First-principles data

r2SCAN+rVV10 run on Ba3PtAs (space group P21/c) finished: number of electrons in occupied 4p states per As atom = 4.9, arsenic 4p band centre (filled states only, Fermi level at zero) = -1.88 eV
r2SCAN run on monoclinic Au₄Ag (space group C2/m) finished: number of electrons in occupied 4d states per Ag atom = 9.9, silver 4d band centre (filled states only, Fermi level at zero) = -4.59 eV, number of electrons in occupied 5d states per Au atom = 9.8, gold 5d band centre (filled states only, Fermi level at zero) = -4.28 eV
r2SCAN run on Dy4Ni13C4 (space group Cmmm) finished: number of electrons in occupied 5d states per Dy atom = 2.3, dysprosium 5d band centre (filled states only, Fermi level at zero) = -2.93 eV, number of electrons in occupied 3d states per Ni atom = 8.8, nickel 3d band centre (filled states only, Fermi level at zero) = -2.17 eV, number of electrons in occupied 2p states per C atom = 3.5, carbon 2p band centre (filled states only, Fermi level at zero) = -5.61 eV
r2SCAN+U+rVV10 run on rhombohedral CrZn₂CsI₈ (space group R3̄) finished: number of electrons in occupied 5p states per I atom = 5.5, VBM-referenced center of mass of the occupied I 5p partial DOS = -1.83 eV